Computed values

Crystal & Space group & Case & Theory & Remark & Result \\
\hline
Mo(C6H6)(CO)3* → Mo(cyclo[CCHCHCHCHCH])(CO)3* + H* on Mo(110) with 1.7 C6H6 per nm² already adsorbed & - & 1.75 nm² of surface per periodic cell & harmonic transition-state theory on RPBE//rev-vdW-DF2 & the barrier may be too high, as the path starts above the reactants' lowest state; may be too fast, as any rise to the separated fragments isn't counted & log10(k_f/s⁻¹) at 200 °C -11.6; log10(k_f/s⁻¹) at 300 °C -7.2; log10(k_f/s⁻¹) at 400 °C -4.1; log10(s_r) at 300 °C, with s_r the reactive sticking coefficient without blocking by the layer -6.8 \\
amorphous In-Ga-Zn-O (In:Ga:Zn = 1:4:1) & - & O atom (bonded to 3 Ga and 1 Zn; 2.80 Å from the defect) at an O vacancy holding one H (charge +1; as H on metal; the missing O was bonded to 2 Ga and 1 Zn; nearest metals Ga at 1.9 Å, Ga at 1.9 Å, Zn at 2.3 Å, Zn at 3.6 Å and Zn at 3.7 Å) & HSE06 on r2SCAN geometries & such values missed their lab check; a learned potential made the glass & ¹⁷O C_Q -3.11 MHz \\
sapphire (alumina) & - & Ca–Mg complex (Ca_Al–Mg_Al), ground-state configuration in each charge state & HSE06 & the pair may not be bound; not checked against measurements & algebraically smallest eigenvalue of P_ij, the elastic dipole tensor, in the -2 charge state with E_F at the valence-band edge (positive if the crystal expands) 11.3 eV; second-largest principal value of the elastic dipole tensor P_ij at q = -2 with the Fermi level at the valence band edge (positive sign for expansion) 36.9 eV; maximum eigenvalue of the elastic dipole tensor P_ij for q = -2 and E_F = E_VBM (positive = expansive) 38.8 eV \\
the reaction CO* → C* + O* on Ni-terminated δ-Ni2Si(100) (axes b < a < c) precovered with 5.7 CO per nm² & - & 1.05 nm² cell & harmonic transition-state theory on rev-vdW-DF2 & this method missed its lab check on clean surfaces' barriers & log10(k_f/s⁻¹) at 200 °C -10.3; log10(k_f/s⁻¹) at 300 °C -6.5; log10(k_f/s⁻¹) at 400 °C -3.8; log10 k_b (s⁻¹ per site, unit coverages) at 300 °C 7.4; log10(s_r) at 300 °C, with s_r the reactive sticking coefficient without blocking by the layer -9.7 \\
niobium disilicide (NbSi2) & #180 & C40 phase, pure shear stress on the (11-20) plane in the [0001] direction & RPBE & - & shear stress (true) at 20.3% applied shear strain 21.0 GPa \\
aqueous equilibrium [Bi(C2H5NO2)(OH)(H2O)3]²⁺ + C2H4NO2⁻ ⇌ [Bi(C2H4NO2)2(H2O)4]⁺ & - & ligand, in any protonation state: glycinate & ωB97M-V/SMD//B3LYP-D4 with 12 explicit outer waters & this method missed its lab check; the method's mean absolute error on like measurements is 2.5 log units & decadic logarithm of the complexation constant at 25 °C 8.4; Δ_rG° at 25 °C -48.2 kJ/mol \\
bare Si0.5Ge0.5(100), with buckled dimers (p(2×2)) & - & B atom (in BCl2; bonded to 2 Cl, and to Ge of the surface) of reacted BCl3 (split into BCl2 (on Ge) and Cl (on Si)), coverage 0.82 per nm² & r2SCAN ΔSCF on r2SCAN+rVV10 geometries & its lab check passed, but had no case like this; one random arrangement of the alloy; other products may be lower; less sure, as electrons probably drifted into a level that the hole pulls down & BE(B 1s) relative to E_vac of the surface prior to adsorption (single-line experimental calibration) 196.17 eV \\
In-Ga-O in the amorphous phase (In:Ga at. ratio 1:2) & - & O atom (bonded to 1 In and 2 Ga; 2.63 Å from the defect) at an O vacancy with one H 4.3 Å away (charge +1; as H on metal; the missing O was bonded to 1 In and 2 Ga; the metals nearest to the vacant site are Ga at 1.9 Å, In at 2.0 Å, Ga at 2.3 Å, In at 2.9 Å and Ga at 3.5 Å) & r2SCAN & such values missed their lab check; a learned potential made the glass & ¹⁷O C_Q 6.58 MHz; η (EFG) 0.34 \\
Ca/Nb co-doped orthorhombic Pbcn HfO2 with 6.25% Ca and 12.5% Nb on the cation sites & - & fully relaxed, single Hf26Nb4Ca2O64 SQS & PBEsol & not checked against measurements & shortest pseudocubic lattice parameter 4.936 angstrom; intermediate-length cell edge in the pseudocubic setting 5.171 angstrom; long-axis lattice parameter of the pseudocubic cell 5.636 angstrom \\
Mo replacing Si at the coherent interface between C54-TiSi2(001) and O-terminated α-quartz SiO2(0001) & - & preferred site, 1 solute/0.59 nm², 1:1 surface cells, twisted by 0.1°, SiO2 strained by -2.9% and -3.4% in plane, shortest axis a and longest c & r2SCAN & an idealized interface, with no sites tried inside the SiO2; may not be fully relaxed & shortest Mo-Si distance from the solute 2.40 angstrom; shortest Mo-Ti distance from the solute 2.66 angstrom; Mo solute Voronoi volume 14.4 Å3 \\
dissociation of adsorbed SiH2I2 into SiHI2* and H* on Si-terminated CoSi2(111) bearing 1.8 PF3 per nm² & - & 1.12 nm² of surface per periodic cell & harmonic transition-state theory on rev-vdW-DF2 & this method missed its lab check on clean surfaces' barriers & log10(k_f/s⁻¹) at 200 °C 7.9; log10(k_f/s⁻¹) at 300 °C 8.7; log10(k_f/s⁻¹) at 400 °C 9.3; log10 k_b (s⁻¹ per site, unit coverages) at 300 °C 0.4 \\
Al(N(CH3)2)3* + RuF5* → Al(N(CH3)2)3F* + RuF4* on the Al/Ru-terminated RuAl(110) surface & - & - & RPBE//rev-vdW-DF2 & this method puts whole depositions too far uphill & surface reaction energy ΔE, each adsorbate in its own cell -1.14 eV \\
amorphous In-Ga-Zn oxide (In:Ga:Zn = 3:2:1) & - & Zn atom (bonded to 5 O at 1.93 to 2.37 Å), defect-free, quenched sample 6 & HSE06 on r2SCAN geometries & such values missed their lab check; a learned potential made the glass & C_Q(⁶⁷Zn) 30.8 MHz \\
Ga-Zn-O in the amorphous phase (Ga:Zn at. ratio 1:5) & - & O atom (bonded to 1 Ga and 2 Zn; 3.07 Å from the defect) at an O vacancy (charge +2; the missing O was bonded to 4 Zn; nearest metals Zn at 2.1 Å, Zn at 2.4 Å, Zn at 2.6 Å, Zn at 3.0 Å and Ga at 3.2 Å) & HSE06 on r2SCAN geometries & such values missed their lab check; a learned potential made the glass; includes a lasting rearrangement of the glass & ¹⁷O C_Q 2.75 MHz \\
wurtzite gallium nitride & - & Li–Zn complex (Li_Ga–Zn_Ga), total spin moment of 2 μB in the -1 charge state and 1 μB in the -2 charge state & DD-r2SCAN & the pair isn't bound at some charges; such values missed their lab check & vertical emission energy for radiative electron capture at charge state -1 1.58 eV; vertical excitation energy from the VBM to the defect level, initial charge state -1 2.11 eV \\
ordered Hf0.5Zr0.5O2 & #7 & Si–Sr complex (Si_Hf–Sr_Hf), polar orthorhombic phase, Hf and Zr in alternate (001) planes, charge -1, spin 1/2, about C1 symmetry, nucleus: Hf with 7 O at 2.07 to 2.21 Å, 2.14 Å from the atom with the most spin & HSE06 & this charge is never the stable one; the isotropic part lacks core polarization & principal component of A(¹⁷⁷Hf) with the smallest absolute value -12.8 MHz; ¹⁷⁷Hf HFC principal value A_ii (second largest in magnitude) -13.3 MHz; principal component of A(¹⁷⁷Hf) with the largest absolute value -14.5 MHz \\
amorphous In-Ga-Zn-O (In:Ga:Zn = 1:1:2) & - & In atom (bonded to 6 O; 3.15 Å from the defect) at an O vacancy holding two H (charge 0; as two H on metals; the missing O was bonded to 1 Ga and 2 Zn; nearest metals Ga at 1.9 Å, Zn at 1.9 Å, Zn at 2.1 Å, Zn at 3.1 Å and Ga at 3.3 Å) & HSE06 on r2SCAN geometries & such values missed their lab check, which had only other elements; a learned potential made the glass; the sign means little, as η is near 1 & indium-115 quadrupolar coupling C_Q 140 MHz \\
monoclinic ZrO2 & P21/c & Ca on Zr's site next to N on O's site, charge +2, spin 1/2, on the O site with 3 Zr at a mean 2.09 Å, about C1 symmetry, nucleus: Zr with 7 O at 2.03 to 2.27 Å and 1 N at 2.58 Å, 2.58 Å from the atom with the most spin & DD-PBE0 on HSE06 geometries & - & quadrupole interaction constant eQV_zz/h for zirconium-91 37.1 MHz; net spin within the atom's Voronoi cell 0.002 electrons \\
alpha-beryllium oxide & - & interstitial H atom (H_i), net charge +1 e & PBEsol (partly with r2SCAN force constants) + T-matrix & not checked against measurements; the defect's scattering is probably a little low; a charged defect's resonance can depend on the cell's size; rough, as an atom is too loosely held to be harmonic & f_res,min from the phonon scattering phase shifts, sharp or broad resonance 3.4 THz \\
monoclinic hafnium oxide & - & Lu–Y complex (Lu_Hf–Y_Hf), ground-state configuration in each charge state & r2SCAN & the pair may not be bound; not checked against measurements & trace of the relaxation volume tensor for q = -2, E_F at the VBM 14.2 Å3; relaxation volume ΔV_rel of the -2 charge state, Fermi energy at the conduction band edge 12.4 Å3; strain derivative of the defect formation energy, dE_f/dε, for biaxial tension in the (001) plane, q = -2, E_F at the VBM -270 meV/%; strain derivative of the defect formation energy under uniaxial tension along [100], charge state -2, Fermi level at the VBM -150 meV/% \\
substitution of Si by Cl at the coincidence interface formed by the Si-terminated (111) surface of NiSi2 and the Ta-terminated (0001) surface of WC-type TaN & - & A = 0.88 nm² per solute, coincidence lattice of 7:12 surface meshes, azimuthal rotation 10.9°, TaN strained by -1% and -1% & r2SCAN & not checked against measurements; an idealized interface, with no sites tried inside the TaN; the host has moments that may be an artifact; the conductor would break within itself first & bulk-to-surface segregation energy (substitutional in NiSi2 to the TaN fracture face, negative when the surface is preferred) -5.51 eV \\
silicon-assisted abstraction RuOF4* + Si* → RuOF3* + SiF* on Ru(0001) precovered with 11.8 Si per nm² & - & 1.02 nm² of surface per periodic cell & harmonic transition-state theory on optB88-vdW//rev-vdW-DF2 & the same calculation in rev-vdW-DF2 missed its lab check on clean surfaces' barriers; the surface itself rearranges; an adsorbed state may be short-lived; it may split as it lands; the layer has a lower arrangement that the search missed; the barrier may be too high, as the path starts above the reactants' lowest state; the layer rearranges into a higher form than its reference, and a lower one may exist; only an estimate, as no saddle converged; may be too fast, as any rise to the separated fragments isn't counted & log10 of the forward rate constant in s⁻¹ at 200 °C, per site at unit coverages -3.7; log10 of the forward rate constant in s⁻¹ at 300 °C, per site at unit coverages -0.8; log10 of the forward rate constant in s⁻¹ at 400 °C, per site at unit coverages 1.2 \\
In substituting for one Si atom at a depth of 2.3 Å in Mo/Si-terminated tetragonal MoSi2(110) & - & - & r2SCAN+rVV10 on rescaled rev-vdW-DF2 geometries & the same calculation in rev-vdW-DF2 missed its lab check on pure metals & ΔE_sub (In from InH3(g) − 3/2 H2(g), Si to Si(s)) 0.44 eV; segregation energy relative to the equivalent site 4.5 Å below the surface (negative if this site is favored) 0.15 eV \\
amorphous InGaZnO4 surface with 6.9 OH groups per square nanometer & - & reaction OH* + AcOH → OAc* + H2O (surface group's replacement), calculated in a cell of 1.16 square nanometers & r2SCAN+rVV10 & not checked against measurements; one patch of a glass that a learned potential made & energy change on reactant adsorption (adsorbed minus separated) -1.42 eV; E_rxn (non-interacting reactants to non-interacting products) -0.57 eV; energy of reaction ΔE_r at the most favourable site studied (reactants and products both separated) -0.64 eV; ΔE (separated reactants → adsorbed products, before desorption) -1.41 eV; ΔE for desorption of the volatile product 0.84 eV \\
an antiparallel bilayer of MgCl2 in AbC AcB stacking & - & sites lettered from the bottom, anions in capitals & r2SCAN+rVV10 & not checked against measurements; the conduction edge is a shallow state that may depend on the vacuum's width & E_CBM at Γ w.r.t. the vacuum above the top surface -1.766 eV; projected weight of the lowest-energy conduction band state on layer 1 from the bottom 51 %; projected weight of the lowest-energy conduction band state on layer 2 from the bottom 49 % \\
amorphous ZrO2 film on amorphous Al2O3 & - & O atom (bonded to 3 Zr at 2.04 to 2.09 Å; 2.3 Å from the defect's centre; 4.2 Å into the amorphous ZrO2 from the interface) at interstitial H (charge -1; 2.0 Å into the amorphous ZrO2 from the interface) in a stack & HSE06 & one small model of the interface & IAO atomic charge of oxygen in the electronic ground state -0.75 e \\
N-doped antipolar Pbca ZrO2 (3.12% of anion sites) with charge-compensating vacancies on 1.56% of the O sites & - & coherent with the polar phase's (001) plane at -2% biaxial strain, in its own energetically preferred orientation, Zr32O61N2 simulation cell & r2SCAN & not checked against measurements & energy relative to the polar o-phase (Pca2_1) film -38.0 meV per formula unit \\
platinum (Pt) & #225 & Zr on Pt's site at the 1/2⟨110⟩ 60° dislocation, dislocation with b = 1/2⟨110⟩ lying along ⟨110⟩ in the (111) slip plane, defect–image distance 8.3 Å along the line & r2SCAN on PBEsol geometries & this method missed its lab check in other metals & segregation energy to the dislocation, sign chosen so that positive means attraction 0.25 eV \\
bimolecular gas-phase O-transfer step from RuH2(PF3)3 + N2O to RuH2(O)(PF3)3 + N2 & - & - & ωB97M-V//ωB97X-D3(BJ) & this method missed its lab check on activation energies; a far lower saddle may exist & enthalpy of the transition state at 298 K relative to the separated reactants for step 2 of 2 on the triplet pathway 126.5 kJ/mol \\
As2Se3 in non-crystalline form & - & reaction Se-Se + H2O → Se-OH + H-Se of one molecule with one Se-Se bond, at one 2.46 Å bond picked for a low transition state, with the attacked Se bonded to 1 As and 1 Se, and the leaving Se to 1 As and 1 Se at an angle of 80° to the bond, at the transition state & r2SCAN+rVV10 & a learned potential made the glass & Bader charge on the attacked Se atom 0.12 e; Bader charge q(Se) of the leaving atom -0.25 e; QTAIM charge of the molecule's O atom -1.10 e; atoms-in-molecules (AIM) net charge of the transferred hydrogen 0.17 e \\
amorphous In-Ga-Zn-O (In:Ga:Zn = 2:3:1) & - & O atom (bonded to 2 Ga and 1 Zn; 3.76 Å from the defect) at an O vacancy holding one H (charge +1; as H on metal; the missing O was bonded to 2 Ga and 1 Zn; nearest metals Ga at 1.7 Å, Zn at 2.2 Å, Ga at 2.2 Å, Zn at 2.8 Å and Ga at 3.2 Å) & r2SCAN & such values missed their lab check; a learned potential made the glass; includes a lasting rearrangement of the glass & ¹⁷O C_Q 4.02 MHz; η (EFG) 0.85 \\
hydroxylated wurtzite ZnO(0001) with a bridging OH density of 5.6 × 10¹⁴ cm⁻² & - & C atom (in C4H13N2Si; bonded to 3 H and N; one of 4 alike) of the adsorbed product of the step O-H* + SiH(NMe2)3 → O-SiH(NMe2)2* + HNMe2, θ = 0.92 nm⁻² & PBEsol ΔSCF on r2SCAN+rVV10 geometries & its lab check passed, but had no case like this; the slab has an unscreened polarization field; the slab's own field lowers the top's lines by roughly 0.2 eV against the substrate's; the product may have lower forms & BE(C 1s) relative to E_vac of the surface prior to adsorption (single-line experimental calibration) 289.36 eV \\